## Sc2PtZn [P4/mmm]
r²SCAN results
bulk modulus: 108 GPa

## orthorhombic Sc4CBiSb [Cmcm, orthorhombic]
r²SCAN results
bulk modulus: 78 GPa

## monoclinic C4H6N4O [P2_1/c, monoclinic]
r²SCAN+rVV10 results
bulk modulus: 21 GPa

## tetragonal AgZnPS4 [I-4, tetragonal]
r²SCAN results
bulk modulus: 41 GPa

## rhombohedral Y4Ir2Au [R-3m, rhombohedral]
r²SCAN results
bulk modulus: 101 GPa

## tetragonal Ti4Mn3Ru [P4/mmm, tetragonal]
r²SCAN results
bulk modulus: 119 GPa

## monoclinic SbS2 [C2/m, monoclinic]
r²SCAN+rVV10 results
bulk modulus: 34 GPa

## orthorhombic Y3InC3 [Pmma, orthorhombic]
r²SCAN results
bulk modulus: 84 GPa

## HfTiV2Ge2 [I4mm]
r²SCAN results
bulk modulus: 141 GPa

## monoclinic Li3Ni2SbO6 [C2/m, monoclinic]
r²SCAN+U results
bulk modulus: 122 GPa

## hexagonal potassium hexafluorouranate(IV) [P-62m, hexagonal]
r²SCAN+U results
bulk modulus: 52 GPa

## rhombohedral Ba8Pt3Au [R-3m, rhombohedral]
r²SCAN+rVV10 results
bulk modulus: 15 GPa